Calculated properties

clean Si(001)-2×1, strained by +1.5% in its plane, neutral Te atom on Si's site, 2.44 nm² cell by r2SCAN+rVV10 (remark: includes a rearrangement of the surface) -> mean length of the Te atom's bonds to the host (in the top atomic layer) 2.67 Å, mean length of the Te atom's bonds to the host (in the fourth atomic layer (under a dimer row)) 2.82 Å